DFT results

Ag2SI4 [I4/m, #87] | WC (remark: doubtful: it includes the strain energy of another functional's geometry) | enthalpy of formation -0.17 eV/atom